DFT results

Crystal  Symmetry  Functional  Enthalpy of formation [eV atom⁻¹]
Lu₂Gd₂Ba₃O₉  R3  r2SCAN  -3.44
Nb₂U₂O₁₁  C2/m  r2SCAN  -3.00